compound & case & theory & remark & ¹¹⁵In isotropic hyperfine constant [MHz] & b(¹¹⁵In) (A∥ = a + 2b) [MHz] \\
\hline
cubic indium oxide & nitrogen atom occupying an oxygen lattice site next to a zinc atom occupying an indium lattice site, charge +2, spin 1, on the In site with 6 O at a mean 2.19 Å, about C1 symmetry, nucleus: In with 5 O at 2.10 to 2.17 Å, 3.35 Å from the atom with the most spin & r²SCAN on HSE06 geometries & the isotropic part lacks core polarization & 19.7 & 3.06 \\